{"compound": "the reaction CCCCC* → CCC* + C2* on Al/Ni-terminated NiAl(110)", "method": "RPBE//rev-vdW-DF2", "barrier height from the adsorbed reactant to the transition state [eV]": 1.44}
{"compound": "CH2NH(ads) → CH2(ads) + NH(ads) on Si-terminated t-MoSi2(112)", "method": "RPBE//rev-vdW-DF2", "remark": "the surface itself rearranges", "barrier height from the adsorbed reactant to the transition state [eV]": 1.41, "TS energy vs. gas-phase reactant [eV]": 0.30}
{"compound": "the reaction MoO(HCl)NCl* → MoONCl* + HCl* on Mo/N-terminated β-Mo2N(001)", "method": "optB88-vdW//rev-vdW-DF2", "remark": "the same calculation in rev-vdW-DF2 missed its lab check; a bond is so stretched that an adsorbate may be little more than its pieces", "barrier height from the adsorbed reactant to the transition state [eV]": 0.31}
{"compound": "fragmentation of adsorbed CCCCC into CCC and C2 adspecies on Si-terminated TaSi2(10-12)", "method": "r²SCAN+rVV10//rev-vdW-DF2", "remark": "the same calculation in rev-vdW-DF2 missed its lab check; the surface itself rearranges", "barrier height from the adsorbed reactant to the transition state [eV]": 0.86}
{"compound": "SiI2(ads) → SiI(ads) + I(ads) on Si-terminated tetragonal WSi2(112)", "method": "r²SCAN+rVV10//rev-vdW-DF2", "remark": "the same calculation in rev-vdW-DF2 missed its lab check; a pose with a barely broken bond is lower; the saddle is mainly another motion than the bond's breaking", "barrier height from the adsorbed reactant to the transition state [eV]": 0.10}
{"compound": "SiI3* → SiI2* + I* on Ru/Si-terminated RuSi(110) with the CsCl structure", "method": "r²SCAN+rVV10//rev-vdW-DF2", "remark": "the same calculation in rev-vdW-DF2 missed its lab check", "barrier height from the adsorbed reactant to the transition state [eV]": 0.33}
{"compound": "CHCCHC* → CHCCC* + H* on the Al-terminated θ-CuAl2(001) surface", "method": "RPBE//rev-vdW-DF2", "remark": "the surface itself rearranges", "barrier height from the adsorbed reactant to the transition state [eV]": 1.15}
{"compound": "Si2Cl6(ads) → 2 SiCl3(ads) on Mo5Si3(110) with Si termination", "method": "RPBE//rev-vdW-DF2", "remark": "the path may rise further; a lower path, on which other bonds change too, may exist; only an estimate, as no saddle converged; the reactant is unbound in this method, so this means little", "barrier height from the adsorbed reactant to the transition state [eV]": 1.32}
{"compound": "the reaction OH* → H* + O* on Mo(110) precovered with 8.0 O per nm²", "system": "1.12 nm² cell", "method": "optB88-vdW//rev-vdW-DF2", "remark": "the same calculation in rev-vdW-DF2 missed its lab check on clean surfaces' barriers; the layer rearranges into a higher form than its reference, and a lower one may exist", "barrier height from the adsorbed reactant to the transition state [eV]": 1.20, "reverse activation barrier from the separately adsorbed products [eV]": 1.79, "ΔΔE_TS (covered − clean, each vs. gas phase) [eV]": 0.74}
{"compound": "bond-breaking step that turns adsorbed CH3CHNCH3 into adsorbed CH3CNCH3 plus hydrogen adatom on Al/Ir-terminated IrAl(110)", "method": "rev-vdW-DF2", "remark": "this method missed its lab check", "barrier height from the adsorbed reactant to the transition state [eV]": 0.50, "TS energy vs. gas-phase reactant [eV]": -0.98}
{"compound": "reaction chd* → cyclo[CH2CHCHCHCHCH]* + H* on Ru(0001) precovered with 1.9 (EtCp) per nm²", "system": "1.59 nm² cell, chd: 1,3-cyclohexadiene", "method": "r²SCAN+rVV10//rev-vdW-DF2", "remark": "the same calculation in rev-vdW-DF2 missed its lab check on clean surfaces' barriers", "barrier height from the adsorbed reactant to the transition state [eV]": 0.25}
{"compound": "reaction Ni(CH2CHCH2)(Cp)* → Ni(cyclo[CCHCHCHCH])(CH2CHCH2)* + H* on Ni(111)", "method": "r²SCAN+rVV10//rev-vdW-DF2", "remark": "the same calculation in rev-vdW-DF2 missed its lab check", "barrier height from the adsorbed reactant to the transition state [eV]": 0.50, "TS energy vs. gas-phase reactant [eV]": -0.68}
{"compound": "the reaction CH3O* → CH3* + O* on Cu(111)", "method": "r²SCAN+rVV10//rev-vdW-DF2", "remark": "the same calculation in rev-vdW-DF2 missed its lab check", "barrier height from the adsorbed reactant to the transition state [eV]": 1.87}
{"compound": "dissociation of adsorbed CH3C(CH3)NH into adsorbed CH3C(CH3)N and H on W(110)", "method": "rev-vdW-DF2", "remark": "this method missed its lab check", "barrier height from the adsorbed reactant to the transition state [eV]": 0.61, "TS energy vs. gas-phase reactant [eV]": -1.67}
{"compound": "the reaction HCN* → CN* + H* on Sc/Si-terminated ScSi(010) (axes c < a < b)", "method": "r²SCAN+rVV10//rev-vdW-DF2", "remark": "the same calculation in rev-vdW-DF2 missed its lab check; the program warned about an electronic state", "barrier height from the adsorbed reactant to the transition state [eV]": 0.57, "TS energy vs. gas-phase reactant [eV]": -1.32}
{"compound": "the reaction cyclo[CH2CH2CH2CH2CHCH]* → cyclo[CH2CH2CH2CHCHCH]* + H* on Ir(211)", "method": "r²SCAN+rVV10//rev-vdW-DF2", "remark": "the same calculation in rev-vdW-DF2 missed its lab check", "barrier height from the adsorbed reactant to the transition state [eV]": 0.16, "TS energy vs. gas-phase reactant [eV]": -2.32}